First-principles data

[DFT-HSE06] K2BrI (space group #123), (1 1 0) surface plane, 14.8 Å slab: conduction band minimum below the vacuum level = 1.7 eV
[DFT (LDA)] GaAlAs2, (11-20) film, about 8 Å thick ({110} on the underlying cubic axes): ionisation energy = 5.4 eV
[WC] rock-salt NbC (space group #225), neutral V_C center, 32-atom cell, Nb-rich growth conditions (remark: doubtful: it includes the strain energy of another functional's geometry): formation energy E_f = -1.0 eV
[DFT-PBEsol] 2H-SiC, (10-10) surface plane, H-terminated 5.3 Å slab: conduction band minimum below the vacuum level = 1.8 eV
[DFT-PBE] Al6P3As2Sb (space group #5), (1 0 0) surface plane, 18.0 Å slab: calculated lowest direct band-gap energy E_dir = 0.789 eV
[PBE+D3(BJ)] BiSbS3 (space group Cm), sheet, 2 layers: cleavage energy = 0.3 J/m2
[DFT-PBEsol] SnGeTe2 (space group #8), (0 1 0) surface plane, 12.9 Å slab: conduction band minimum below the vacuum level = 4.1 eV
[GFN1-xTB (tight binding)] In4AsP3 (space group #215): volume per atom = 27 Å^3/atom